DFT results

Calculations on monoclinic rubidium sodium cadmium telluride RbNaCdTe2 (Cm) with HSE (remark: doubtful: it includes the strain energy of another functional's geometry) yield a ΔE relative to the I-4m2 configuration of 2.441 meV atom⁻¹.